Simulation summary

compound & system & method & remark & sum of the infrared intensities of their stretching vibrations after the step, for light polarized along the surface normal [km/mol] \\
\hline
otherwise H-passivated Si(001)-(2×1) surface & those unreacted Si-H bonds that were held in place (14 per cell) around the step Cl* + H* → HCl(g) (with one atom from each of two neighbouring top atoms that aren't dimerised (GeH-Cl and GeH-H); each site atom also has an outer H), supercell cross-section 2.4 nm² & finite-field PBEsol & not checked against measurements; the product may have lower forms; each bond is taken as a local mode & 185 \\
SiO$_2$(101) (α-cristobalite, 4.9 single silanols/nm²) & those unreacted O-H bonds that were held in place (5 per cell) around the step O-H* + BCl3 → O-BCl2* + HCl, supercell cross-section 1.6 nm² & finite-field PBEsol & not checked against measurements; the product may have lower forms; each bond is taken as a local mode & 39 \\